compound  symmetry  theory  result
Li2ScPuTe4  P2/m  r2SCAN+rVV10  calculated Eg^dir 0.78 eV; bandgap calculated with spin–orbit coupling (SOC) 0.49 eV
BeH₂Br₂  C2/c, No. 15  r2SCAN+rVV10  calculated Eg^dir 5.09 eV
garnet-type Sr₃Sc₂Ge₃O₁₂  -  HSE06  calculated Eg^dir 5.24 eV; bandgap calculated with spin–orbit coupling (SOC) 5.24 eV
NaYI₄  P2/m, No. 10  HSE06  calculated Eg^dir 3.24 eV; bandgap calculated with spin–orbit coupling (SOC) 2.89 eV; calculated lowest direct energy gap with spin–orbit effects 2.89 eV
C₆H₄O₂NI  P2₁, No. 4  HSE06  calculated Eg^dir 3.14 eV; bandgap calculated with spin–orbit coupling (SOC) 2.99 eV; calculated lowest direct energy gap with spin–orbit effects 3.00 eV
Na5AgCl6  C2/m  HSE06  calculated Eg^dir 4.99 eV; bandgap calculated with spin–orbit coupling (SOC) 4.83 eV
Ba₂SrO₃  Immm, No. 71  HSE06  calculated Eg^dir 3.54 eV; bandgap calculated with spin–orbit coupling (SOC) 3.52 eV
AmBrCl  Pnma  r2SCAN+rVV10  calculated Eg^dir 1.09 eV; bandgap calculated with spin–orbit coupling (SOC) 0.54 eV